Calculated properties

ordered SrHf₀.₅Ti₀.₅O₃ (Fm-3m) by the Wannier-Mott model (on r²SCAN's masses and permittivity) => exciton binding energy Eb (Wannier–Mott model) 0.261 eV, Wannier exciton Bohr radius aX 5.8 angstrom